We ran scalar-relativistic r²SCAN on the Na + Ca system (two neutral atoms in free space) (minimum-energy electronic state among those found) and found that its E_HOMO at R = 0.9 Å is -3.55 eV, its E_HOMO at R = 1 Å is -2.78 eV, its E_HOMO at R = 1.1 Å is -2.27 eV, its E_HOMO at R = 1.2 Å is -1.99 eV, its E_HOMO at R = 1.3 Å is -1.84 eV and its E_HOMO at R = 1.4 Å is -2.36 eV.
When CF adsorbate on a hydroxylated monoclinic HfO2(-111) surface with terminal and bridging OH coverages of 2.3 and 2.3 per nm², respectively (molecularly adsorbed at 0.76 per nm²) is calculated with HSE06-D3//r²SCAN+rVV10 (remark: not checked against measurements; at best metastable, as a reacted form is lower in r2SCAN+rVV10), the ΔE_ads (negative means binding) is -2.39 eV.
When the reaction CH2C(C)CCH* → CH2CC* + CHC* on Ru/Si-terminated CsCl-type RuSi(110) is calculated with optB88-vdW//rev-vdW-DF2 (remark: the same calculation in rev-vdW-DF2 missed its lab check), the E_a from the adsorbed reactant is 1.33 eV.
We ran DFT-r2SCAN on Li replacing Zn in ZnO (charge -1, atom: O with 3 Zn at 1.92 to 1.93 Å and 1 Li at 1.98 Å, 2.0 Å from the defect) and found that its ground-state partial charge on oxygen from Bader analysis is -1.29 e and its defect-induced change in the Bader charge on oxygen is -0.02 e.
When a 6-atom Ni cluster on monolayer WSe2 (unreacted with the surface) is calculated with HSE06+D3(BJ)//r²SCAN+rVV10 (remark: the same calculation in r2SCAN+rVV10 missed its lab check; the program warned about an electronic state; the flat form isn't level), the energy of the heaped or upright form less the flat-lying form is -1.20 eV.
When the band of the antisymmetric C-H stretch of CH3 bonded to N (the lower in wavenumber of 2 such; 3 modes per cell) at the reacting site after the step O-Hf(C5H5)(NMe2)2* → O-HfH(C5H5)(NMe2)* + MeN=CH2 (earlier: HfCp(NMe2)3 binds at O-H and loses NMe2 as HNMe2) on Q³ α-cristobalite SiO2(101) surface (4.9 SiOH nm⁻²) (lateral cell size 1.6 nm²) is calculated with r²SCAN+rVV10 (remark: such values missed their lab check in r2SCAN+rVV10; the product may have lower forms), the position of the band's lowest-lying mode in the harmonic approximation is 3003 cm-1 and the max. harmonic freq. in the band is 3044 cm-1.
We ran transition-state theory on rev-vdW-DF2//r²SCAN+rVV10 on 1-hexyne adsorbed on bare Ru(0001) (1.01 nm² cell) (remark: this method missed its lab check on desorption) and found that its molecular desorption activation energy from the local Arrhenius slope at 250 °C is 3.34 eV, its log10(k_des/s⁻¹) for molecular desorption at 150 °C is -20.8, its log10(k_des/s⁻¹) for molecular desorption at 250 °C is -13.1, its log10(k_des/s⁻¹) for molecular desorption at 350 °C is -8.0 and its log10(k_des/s⁻¹) for molecular desorption at 450 °C is -4.3.
We ran transition-state theory on r²SCAN+rVV10 on the reaction Si-H + H2O → Si-OH + H2 of one molecule with one Si-H bond in Si-rich a-SiN:H with 13 at.% H (Si52N56H16 model) (at one 1.49 Å bond picked as typical, with the attacked Si bonded to 1 H, 1 N and 2 Si, and the leaving H to 1 Si) (remark: not checked against measurements; the glass is a bond-switching model; no tunnelling or back reaction) and found that its log10 of the pre-exponential factor in s⁻¹ at 25 °C, including the zero-point contribution is 13.3, its log10 of the first-order rate constant in s⁻¹ at 400 °C for a molecule adjacent to the bond is -4.6, its log10 of the reaction rate per bond in s⁻¹ at 400 °C, in equilibrium with the gas at 1 bar is -6.7, its log10 of the pre-exponential factor in s⁻¹ at 400 °C, including the zero-point contribution is 12.3, its log10 of the first-order rate constant in s⁻¹ at 900 °C for a molecule adjacent to the bond is 2.2 and its log10 of the reaction rate per bond in s⁻¹ at 900 °C, in equilibrium with the gas at 1 bar is -1.8.
When a Ga atom (bonded to 4 O; 3.54 Å from the defect) at an O vacancy (charge +2; the missing O was bonded to 1 Ga and 3 Zn; nearest metals Zn at 2.1 Å, Zn at 2.6 Å, Zn at 2.7 Å, Ga at 2.9 Å and In at 3.5 Å) in amorphous InGaZnO4 is calculated with DFT-r2SCAN (remark: such values missed their lab check; a learned potential made the glass), the C_Q(⁷¹Ga) is 18.5 MHz and the asymmetry η_Q of the quadrupole coupling tensor is 0.81.
We ran ωB97M-V/SMD//B3LYP-D4 with no outer waters on [Pd(C3H4N2)(OH)(H2O)2]+ in water (square planar, singlet, ligand bound by 1 ring N, protonated at ring N; ligand, in any protonation state: pyrazole) and found that its Pd partial atomic charge (IAO) is 0.97 e, its intrinsic atomic orbital charge on the pyrazole ligand is 0.26 e, its mean IAO partial charge on the H₂O ligands is 0.16 e, its q_IAO(OH ligand) is -0.56 e and its IAO charge on the most positive H is 0.446 e.
When dissociative electron ionisation of an isolated CF2=CH molecule into CF2C⁺, atomic hydrogen and 2 outgoing electrons (parent molecule: 2,2-difluorovinyl radical) is calculated with CCSD(T)//ωB97X-D3(BJ) (remark: not checked against measurements), the thermochemical onset at 0 K is 15.12 eV.
When the (11-20)-plane 180° domain wall of wz-AlN (armchair inversion domain boundary, +2% biaxial strain perpendicular to the c axis) is calculated with DFT-PBEsol (remark: not checked against measurements), the domain wall formation energy per unit area is 262.7 mJ/m², the energy barrier for domain-wall motion by one step, per unit area is 222.3 mJ/m² and the polarization change from one side of the DW to the other is 247.8 μC/cm².
When the F + Cl system (two neutral atoms in free space) (lowest state found, referenced to the free atoms) is calculated with scalar-relativistic CCSD(T) (remark: not checked against measurements), the E_int at R = 0.1 Å is 11322.6 eV, the E_int at R = 0.125 Å is 7951.1 eV, the E_int at R = 0.15 Å is 5871.4 eV, the E_int at R = 0.2 Å is 3479.4 eV, the E_int at R = 0.25 Å is 2192.5 eV and the E_int at R = 0.3 Å is 1450.9 eV.
When the etch reaction LaF3(s) + 2 Hacac(g) → LaF(acac)2(g) + 2 HF(g) of crystalline LaF3 (P-3c1) is calculated with ωB97M-V//r²SCAN+rVV10 (remark: only r2SCAN+rVV10 has a lab check's verdict), the net reaction energy per atom removed is 3.89 eV.
When a single H2O inserted into amorphous In-Ga-Zn oxide (5:1:6 cation ratio) as an intact molecule or an OH pair (Fermi level at the conduction band minimum, against water vapour) is calculated with DD-PBE0 (remark: a learned potential made the glass; not checked against measurements, and a related check on crystals missed; without dispersion), the standard deviation over sites beside voids of the formation energy (charge 0, as two hydroxyls) is 0.34 eV and the standard deviation over sites beside voids of the formation energy (charge 0, as a whole molecule) is 0.36 eV.
We ran scalar-relativistic PBE0 on an isolated pair of neutral Br and Sn atoms (lowest electronic state found, classical scattering by the repulsive part of the potential, by centre-of-mass energy) (remark: not checked against measurements) and found that its momentum-transport cross section for collisions at 100 eV is 4.97 Å², its momentum-transport cross section for collisions at 300 eV is 3.12 Å², its momentum-transport cross section for collisions at 1000 eV is 1.75 Å² and its momentum-transport cross section for collisions at 3000 eV is 0.912 Å².